| compound | symmetry | method | calculated band gap [eV] |
|---|---|---|---|
| B2Ba2MgO6 | R-3m | r2SCAN | 5.6 |